First-principles data

Calculations on MgNiAs (No. 166) with r2SCAN meta-GGA yield a nickel 3d density of states at the Fermi energy per eV per nickel atom of 0.75, an arsenic 4s density of states at the Fermi energy per eV per arsenic atom of 0.030 and an arsenic 4p density of states at the Fermi energy per eV per arsenic atom of 0.41.